HSE06 predicts that N in an interstitial position in 4H-SiC (4H polytype, charge 0, spin 1/2, about Cs symmetry, nucleus: C with 4 Si at 1.85 to 1.90 Å, 2.78 Å from the atom with the most spin, mean of 4 alike) has an A$_{iso}$(¹³C) of 16.9 MHz, an axial component b of the carbon-13 hyperfine tensor (A∥ = a + 2b) of 2.68 MHz, an atomic spin population (Voronoi partitioning) of 0.025 electrons, a s-projected spin magnetization within the atom's PAW sphere of 0.003 electrons and a p contribution to the site's PAW-sphere spin magnetisation of 0.012 electrons.